Q: What does mBEEF give for monoclinic MgBa5 (C2/m, No. 12)?
A: The calculated band gap is 0.00 eV.

Task: estimate the HSE06 hybrid DFT result for In substituting for Ge in Mg2GeO4 (Fd-3m) (1 in 8) (remark: doubtful: it includes the strain energy of another functional's geometry).
Answer: substitution energy 4.35 eV

Task: estimate the r2SCAN meta-GGA result for a sheet of MoReSe4 (Cm) (2 layers) (remark: doubtful: the average over energy may be far from the value at the Fermi level itself, and can even change the other way).
Answer: density of states within about 0.2 eV of the Fermi level 0.474 states/eV per atom

Task: estimate the HSE06 hybrid DFT result for Te replacing Br (TeBr) in a sheet of Sr2SeBr2 (1 in 14).
Answer: calculated gap between filled and empty levels 1.365 eV, net spin moment of the cell 1 μB and largest spin moment on one atom 0.670 μB

Task: estimate the r2SCAN meta-GGA result for the (11-20) surface of Ni3N (P6322) (4.5 Å film).
Answer: mean distance to the nearest neighbour 1.812 Å, distance between the film's outermost nuclei 3.401 Å and shortest distance between two atoms 1.770 Å

Q: What does DFT (PBEsol) give for Mn replacing Ir (MnIr) in cubic Ir3Cr (Pm-3m, No. 221) (1 in 24) (remark: doubtful)?
A: The density of states within about 0.4 eV of the Fermi level is 0.771 states/eV per atom, the spin polarisation near the Fermi level is 36.00 %, the net spin moment of the cell is 7.587 μB and the largest spin moment on one atom is 2.327 μB.

Task: estimate the HSE06 hybrid DFT result for orthorhombic Al2Ga4P4SbAs (Cmmm, No. 65) (remark: doubtful: it includes the strain energy of another functional's geometry).
Answer: energy of mixing from Ga2AlP2As and Ga2AlP2Sb in the I4/mmm structure 8.712 meV/atom

Task: estimate the PET-MAD-S 1.6 (machine-learned potential) result for BaSrSbCl (R3m).
Answer: volume 37.8 Å³/atom

Q: What does r2SCAN+rVV10 give for the (100) surface of CaZn3Ge2 (C2/m) (7.2 Å film)?
A: The calculated band gap is 0.00 eV.

Task: estimate the r2SCAN meta-GGA result for Ga replacing In (GaIn) (site 2 of 3) in monoclinic ordered In0.6Al0.4P0.2Sb0.8 (Cm, No. 8) (1 in 9).
Answer: lattice constant a 14.61 Å, lattice constant b 4.399 Å, lattice constant c 10.76 Å, mean distance from the doped site to its 4 nearest neighbours 2.660 Å and change in volume per atom -1.317 %

Q: What does rigid-ion Morse (force field) give for the (0 0 1) facet of rutile (TiO2) (7.4 Å film)?
A: The surface energy is 2.25 J/m2.
When TiO2 (rutile, P42/mnm) is measured, the mean surface energy is 2.2 J/m² (calorimetry).

Q: What does r2SCAN50 give for monoclinic Pb5SnSeS5 (Pm, No. 6)?
A: The calculated band gap is 2.41 eV.